| Compound | Symmetry | Case | Functional | Remark | Result |
|---|---|---|---|---|---|
| orthorhombic CoHfSi | Pnma | Al_{Co}, doped with 12.5% aluminum | r2SCAN meta-GGA | - | lattice parameter a 6.388 Å; lattice constant b 3.799 Å; cell parameter along the c axis 7.142 Å; mean distance between the dopant and its 4 nearest neighbours 2.483 Å; volume change per atom 1.602 % |
| orthorhombic HgCd2O3 | Imm2 | - | HSE06 hybrid DFT | doubtful: it includes the strain energy of another functional's geometry | E_f -0.72 eV per atom |
| tetragonal SnPt4 | I4/m | (1 0 0) face, film 9.4 angstroms in thickness | HSE06 hybrid DFT | - | DOS near E_F (about ±0.2 eV) 0.561 states/eV per atom |
| NaAcPo2 | R-3m | (11-20) surface, 4.8 Å film | r2SCAN meta-GGA | - | ionisation energy 5.00 eV |
| orthorhombic Cr2MnB4 | Immm | - | PET-OMat-S (machine-learned potential) | - | V/N 8.0 Å^3/atom |
| orthorhombic ordered W0.5Mo2.5Ir2Pt | Pmm2 | - | r2SCAN+SOC | - | DOS near E_F (about ±0.4 eV) 0.624 states/eV per atom |
| SnGe3 | R-3 | (11-20) surface, 10.3 Å film | r2SCAN+SOC | - | DOS near E_F (about ±0.2 eV) 0.305 states/eV per atom |
| monoclinic SnSr4BaS6 | C2/m | - | r2SCAN meta-GGA | doubtful | harmonic average of the effective mass of holes over crystal directions 1.066 m_e |
| CrCs2F6 | - | (110) slab, ~13 Å thick, outermost F replaced by H | HSE06 hybrid DFT | - | maximum site-projected spin moment 1.755 μB |
| orthorhombic AgCs2Cl | Cmcm | (0 0 1) face, film 19.5 angstroms in thickness | r2SCAN meta-GGA | - | nearest-neighbor distance averaged over all atoms 3.284 Å; film thickness t from the outermost nuclear positions 17.79 Å; shortest nearest-neighbor distance 2.836 Å |
| BaCu4P2 | C2/m | - | optB86b-vdW | doubtful: it includes the strain energy of another functional's geometry | E_f -0.44 eV per atom |
| tetragonal GaPd7Ca2P3 | I-4m2 | - | DFT (PBEsol) | - | DOS near E_F (about ±0.4 eV) 0.407 states/eV per atom |